Computed values

[r²SCAN] In-Zn-O in the amorphous phase (In:Zn at. ratio 5:1), O atom (bonded to 3 In and 1 Zn; 3.35 Å from the defect) at an O vacancy (charge +2; the missing O was bonded to 4 In; nearest metals In at 2.1 Å, In at 2.4 Å, In at 2.6 Å, In at 3.1 Å and In at 3.1 Å) (remark: such values missed their lab check; a learned potential made the glass): ¹⁷O NMR quadrupolar coupling parameter C_Q = -1.85 MHz, electric-field-gradient (EFG) asymmetry η = 0.54
[r²SCAN] amorphous phase of In-Ga-Zn-O with 5:1:3 cation stoichiometry, O atom (bonded to 1 In and 2 Zn; to 1 In and 3 Zn without the defect; 3.22 Å from the defect) at an O vacancy with one H 3.8 Å away (charge -1; as H on metal; the missing O was bonded to 1 Ga and 2 Zn; the metals nearest to the vacant site are In at 1.6 Å, In at 1.8 Å, Zn at 1.9 Å, Zn at 3.5 Å and In at 3.6 Å) (remark: such values missed their lab check; a learned potential made the glass; it may ionize in a larger cell; metals trap two of the electrons, and in HSE06 such forms are almost never as stable as charge +1; the sign means little, as η is near 1): ¹⁷O NMR quadrupolar coupling parameter C_Q = 4.41 MHz, electric-field-gradient (EFG) asymmetry η = 0.95
[HSE06 on r²SCAN geometries] In-Zn-O in the amorphous phase (In:Zn at. ratio 1:1), O atom (bonded to 4 In at 2.11 to 2.27 Å) (the higher in coupling of 2 such), pristine, quenched model 6 (remark: such values missed their lab check; a learned potential made the glass): ¹⁷O NMR quadrupolar coupling parameter C_Q = 2.03 MHz
[HSE06 on r²SCAN geometries] In-Zn-O in the amorphous phase (In:Zn at. ratio 1:3), O atom (bonded to 3 In and 1 Zn; 3.96 Å from the defect) at interstitial H (charge +1; as a hydroxyl; nearest metals Zn at 2.3 Å, Zn at 2.4 Å, In at 2.7 Å, Zn at 2.9 Å and Zn at 3.2 Å) (remark: such values missed their lab check; a learned potential made the glass; includes a lasting rearrangement of the glass): ¹⁷O NMR quadrupolar coupling parameter C_Q = -2.61 MHz
[HSE06 on r²SCAN geometries] amorphous Ga-Zn oxide (Ga:Zn = 2:1), O atom (neighbours Ga at 1.88 Å (which has 4 O), Ga at 1.91 Å (4 O), Zn at 1.93 Å (3 O); 2.98 Å from the defect) at an O vacancy (charge +2; the missing O was bonded to 2 Ga and 1 Zn; nearest metals Zn at 2.6 Å, Zn at 3.0 Å, Ga at 3.1 Å, Ga at 3.2 Å and Ga at 3.6 Å) (remark: such values missed their lab check; a learned potential made the glass): ¹⁷O NMR quadrupolar coupling parameter C_Q = 6.68 MHz, electric-field-gradient (EFG) asymmetry η = 0.31
[HSE06 on r²SCAN geometries] Ga-Zn-O in the amorphous phase (Ga:Zn at. ratio 1:5), O atom (neighbours Zn at 1.92 Å (which has 5 O), Zn at 1.94 Å (4 O), Ga at 1.95 Å (4 O), Zn at 2.02 Å (4 O); 3.64 Å from the defect) at interstitial H (charge -1; as H on metal; nearest metals Zn at 1.6 Å, Ga at 1.7 Å, Ga at 3.1 Å, Zn at 3.2 Å and Zn at 3.4 Å) (remark: such values missed their lab check; a learned potential made the glass; usually not the lowest form at this charge): ¹⁷O NMR quadrupolar coupling parameter C_Q = 1.76 MHz, electric-field-gradient (EFG) asymmetry η = 0.65
[HSE06 on r²SCAN geometries] amorphous phase of In-Ga-Zn-O with 2:1:3 cation stoichiometry, O atom (bonded to 2 Ga and 1 Zn; 1.63 Å from the defect) at an O vacancy holding two H (charge +2; as one H on metal and a hydroxyl; the missing O was bonded to 1 Ga and 3 Zn; nearest metals Zn at 1.9 Å, Zn at 2.0 Å, Zn at 2.3 Å, Ga at 3.1 Å and Zn at 3.4 Å) (remark: such values missed their lab check; a learned potential made the glass): ¹⁷O NMR quadrupolar coupling parameter C_Q = 3.93 MHz
[HSE06 on r²SCAN geometries] amorphous phase of In-Ga-Zn-O with 1:4:1 cation stoichiometry, O atom (bonded to 1 In and 2 Ga at 1.84 to 2.08 Å) (the higher in coupling of 2 such), pristine, quenched model 6 (remark: such values missed their lab check; a learned potential made the glass): ¹⁷O NMR quadrupolar coupling parameter C_Q = 6.74 MHz
[r²SCAN] In-Ga-O in the amorphous phase (In:Ga at. ratio 3:1), O atom (bonded to 4 In; 3.49 Å from the defect) at an O vacancy holding one H (charge +1; as H on metal; the missing O was bonded to 3 In and 1 Ga; nearest metals In at 2.1 Å, In at 2.1 Å, Ga at 2.4 Å, In at 2.6 Å and In at 3.6 Å) (remark: such values missed their lab check; a learned potential made the glass): ¹⁷O NMR quadrupolar coupling parameter C_Q = 1.23 MHz, electric-field-gradient (EFG) asymmetry η = 0.47
[r²SCAN] In-Zn-O in the amorphous phase (In:Zn at. ratio 1:2), O atom (bonded to 1 In and 3 Zn at 1.94 to 2.24 Å), pristine, quenched model 5 (remark: such values missed their lab check; a learned potential made the glass): ¹⁷O NMR quadrupolar coupling parameter C_Q = -1.49 MHz, electric-field-gradient (EFG) asymmetry η = 0.76
[r²SCAN] In-Ga-O in the amorphous phase (In:Ga at. ratio 1:2), O atom (bonded to 1 In and 2 Ga; 3.24 Å from the defect) at an O vacancy (charge 0; the missing O was bonded to 1 In and 2 Ga; nearest metals Ga at 1.7 Å, In at 1.8 Å, Ga at 2.4 Å, Ga at 3.4 Å and Ga at 3.4 Å) (remark: such values missed their lab check; a learned potential made the glass; it may ionize in a larger cell): ¹⁷O NMR quadrupolar coupling parameter C_Q = 4.16 MHz, electric-field-gradient (EFG) asymmetry η = 0.55
[HSE06 on r²SCAN geometries] amorphous In-Ga-Zn oxide (In:Ga:Zn = 1:1:4), O atom (bonded to 4 Zn at 1.90 to 2.09 Å), defect-free, quenched sample 5 (remark: such values missed their lab check; a learned potential made the glass): ¹⁷O NMR quadrupolar coupling parameter C_Q = -2.33 MHz
[LAK on r²SCAN geometries] Ga-Zn-O in the amorphous phase (Ga:Zn at. ratio 5:1), O atom (bonded to 2 Ga and 1 Zn; 2.70 Å from the defect) at an O vacancy with one H 2.9 Å away (charge -1; as H on metal; the missing O was bonded to 3 Ga; the metals nearest to the vacant site are Ga at 1.5 Å, Ga at 1.6 Å, Ga at 2.1 Å, Ga at 3.1 Å and Ga at 3.5 Å) (remark: such values missed their lab check; a learned potential made the glass; metals trap two of the electrons): ¹⁷O NMR quadrupolar coupling parameter C_Q = 5.16 MHz
[LAK on r²SCAN geometries] amorphous phase of In-Ga-Zn-O with 5:1:6 cation stoichiometry, O atom (bonded to 1 In, 1 Ga and 1 Zn; 3.99 Å from the defect) at interstitial H (charge -1; as H on metal; nearest metals Zn at 1.6 Å, Zn at 1.9 Å, In at 2.0 Å, Zn at 2.2 Å and In at 3.4 Å) (remark: such values missed their lab check; a learned potential made the glass; usually not the lowest form at this charge): ¹⁷O NMR quadrupolar coupling parameter C_Q = 3.96 MHz
[r²SCAN] a-In2O3, O atom (bonded to 4 In; 3.36 Å from the defect) at an O vacancy holding one H (charge +1; as H on metal; the missing O was bonded to 4 In; nearest metals In at 2.3 Å, In at 2.4 Å, In at 2.5 Å, In at 2.5 Å and In at 3.0 Å) (remark: such values missed their lab check; a learned potential made the glass): ¹⁷O NMR quadrupolar coupling parameter C_Q = 1.79 MHz, electric-field-gradient (EFG) asymmetry η = 0.27
[LAK on r²SCAN geometries] a-Ga2O3, O atom (bonded to 3 Ga; 2.29 Å from the defect) at interstitial H (charge -1; as H on metal; nearest metals Ga at 1.6 Å, Ga at 2.8 Å, Ga at 2.9 Å, Ga at 3.0 Å and Ga at 3.2 Å) (remark: such values missed their lab check; a learned potential made the glass; usually not the lowest form at this charge): ¹⁷O NMR quadrupolar coupling parameter C_Q = 5.34 MHz
[HSE06 on r²SCAN geometries] amorphous In-Zn oxide (In:Zn = 2:1), O atom (bonded to 2 In and 2 Zn at 2.00 to 2.22 Å), defect-free, quenched sample 4 (remark: such values missed their lab check; a learned potential made the glass): ¹⁷O NMR quadrupolar coupling parameter C_Q = 2.01 MHz
[LAK on r²SCAN geometries] amorphous phase of In-Ga-Zn-O with 3:1:1 cation stoichiometry, O atom (bonded to 2 In, 1 Ga and 1 Zn; 3.25 Å from the defect) at an O vacancy holding one H (charge +1; as H on metal; the missing O was bonded to 2 In and 2 Zn; nearest metals Zn at 1.7 Å, Zn at 1.8 Å, In at 2.5 Å, In at 2.7 Å and Zn at 3.6 Å) (remark: such values missed their lab check; a learned potential made the glass): ¹⁷O NMR quadrupolar coupling parameter C_Q = 2.55 MHz
[HSE06 on r²SCAN geometries] amorphous phase of In-Ga-Zn-O with 2:1:1 cation stoichiometry, O atom (bonded to 1 In and 2 Ga; 2.80 Å from the defect) at an O vacancy holding one H (charge -1; as H on metal; the missing O was bonded to 1 In and 2 Ga; nearest metals Ga at 1.9 Å, Ga at 2.0 Å, In at 2.3 Å, In at 3.0 Å and Zn at 3.5 Å) (remark: such values missed their lab check; a learned potential made the glass; it may ionize in a larger cell; metals trap two of the electrons, and in HSE06 such forms are almost never as stable as charge +1): ¹⁷O NMR quadrupolar coupling parameter C_Q = -3.99 MHz
[HSE06 on r²SCAN geometries] amorphous phase of In-Ga-Zn-O with 1:3:6 cation stoichiometry, O atom (bonded to 2 In and 1 Zn at 1.95 to 2.13 Å), pristine, quenched model 7 (remark: such values missed their lab check; a learned potential made the glass): ¹⁷O NMR quadrupolar coupling parameter C_Q = 2.65 MHz
[HSE06 on r²SCAN geometries] amorphous In-Ga oxide (In:Ga = 1:5), O atom (bonded to 3 Ga; 3.39 Å from the defect) at interstitial H (charge +1; as a hydroxyl; nearest metals Ga at 2.4 Å, Ga at 2.5 Å, Ga at 2.6 Å, Ga at 2.8 Å and Ga at 3.1 Å) (remark: such values missed their lab check; a learned potential made the glass; includes a lasting rearrangement of the glass): ¹⁷O NMR quadrupolar coupling parameter C_Q = 5.02 MHz
[HSE06 on r²SCAN geometries] amorphous phase of In-Ga-Zn-O with 4:1:1 cation stoichiometry, O atom (bonded to 3 In; 2.64 Å from the defect) at interstitial H (charge +1; as a hydroxyl; nearest metals In at 2.4 Å, In at 2.6 Å, In at 2.7 Å, Ga at 2.8 Å and Ga at 2.8 Å) (remark: such values missed their lab check; a learned potential made the glass; includes a lasting rearrangement of the glass): ¹⁷O NMR quadrupolar coupling parameter C_Q = 5.29 MHz
[LAK on r²SCAN geometries] Ga-Zn-O in the amorphous phase (Ga:Zn at. ratio 1:1), O atom (bonded to 1 Ga and 2 Zn; 3.34 Å from the defect) (the lower in coupling of 2 such) at an O vacancy (charge 0; the missing O was bonded to 1 Ga and 3 Zn; nearest metals Zn at 1.5 Å, Zn at 1.6 Å, Zn at 1.9 Å, Ga at 1.9 Å and Zn at 3.7 Å) (remark: such values missed their lab check; a learned potential made the glass): ¹⁷O NMR quadrupolar coupling parameter C_Q = 4.85 MHz
[HSE06 on r²SCAN geometries] In-Ga-O in the amorphous phase (In:Ga at. ratio 1:1), O atom (bonded to 2 In and 1 Ga; 3.92 Å from the defect) at an O vacancy (charge +2; the missing O was bonded to 1 In and 2 Ga; nearest metals Ga at 1.9 Å, Ga at 2.1 Å, In at 2.4 Å, In at 3.4 Å and In at 3.6 Å) (remark: such values missed their lab check; a learned potential made the glass): ¹⁷O NMR quadrupolar coupling parameter C_Q = 6.01 MHz
[HSE06 on r²SCAN geometries] amorphous phase of In-Ga-Zn-O with 1:2:1 cation stoichiometry, O atom (bonded to 1 In, 1 Ga and 1 Zn; 3.05 Å from the defect) at an O vacancy holding one H (charge +1; as H on metal; the missing O was bonded to 1 In and 2 Ga; nearest metals Ga at 1.8 Å, In at 2.3 Å, Zn at 2.8 Å, Zn at 2.8 Å and Zn at 3.1 Å) (remark: such values missed their lab check; a learned potential made the glass): ¹⁷O NMR quadrupolar coupling parameter C_Q = 5.55 MHz
[HSE06 on r²SCAN geometries] amorphous Ga-Zn oxide (Ga:Zn = 1:2), O atom (bonded to 2 Ga and 1 Zn; 3.29 Å from the defect) at interstitial H (charge -1; as H on metal; nearest metals Zn at 1.6 Å, Zn at 2.0 Å, Zn at 2.7 Å, Zn at 2.9 Å and Zn at 3.0 Å) (remark: such values missed their lab check; a learned potential made the glass; usually not the lowest form at this charge; includes a lasting rearrangement of the glass): ¹⁷O NMR quadrupolar coupling parameter C_Q = 4.19 MHz
[LAK on r²SCAN geometries] amorphous phase of In-Ga-Zn-O with 1:1:2 cation stoichiometry, O atom (bonded to 1 In, 1 Ga and 2 Zn; 3.92 Å from the defect) at an O vacancy (charge 0; the missing O was bonded to 1 In and 2 Zn; nearest metals Zn at 1.9 Å, Zn at 2.0 Å, Ga at 2.7 Å, In at 2.7 Å and Zn at 3.5 Å) (remark: such values missed their lab check; a learned potential made the glass): ¹⁷O NMR quadrupolar coupling parameter C_Q = -2.80 MHz
[HSE06 on r²SCAN geometries] amorphous InGaZnO4, O atom (bonded to 1 In and 2 Ga; 3.04 Å from the defect) at an O vacancy with one H 2.3 Å away (charge -1; as H on metal; the missing O was bonded to 3 In and 1 Ga; the metals nearest to the vacant site are In at 1.9 Å, In at 1.9 Å, Ga at 2.1 Å, In at 2.6 Å and Ga at 3.6 Å) (remark: such values missed their lab check; a learned potential made the glass; it may ionize in a larger cell; metals trap two of the electrons, and in HSE06 such forms are almost never as stable as charge +1): ¹⁷O NMR quadrupolar coupling parameter C_Q = 6.15 MHz
[LAK on r²SCAN geometries] In-Ga-O in the amorphous phase (In:Ga at. ratio 2:1), O atom (bonded to 3 In and 1 Ga; 3.07 Å from the defect) at an O vacancy (charge 0; the missing O was bonded to 2 In and 1 Ga; nearest metals Ga at 1.6 Å, In at 1.9 Å, In at 2.6 Å, Ga at 3.1 Å and In at 3.6 Å) (remark: such values missed their lab check; a learned potential made the glass): ¹⁷O NMR quadrupolar coupling parameter C_Q = 4.09 MHz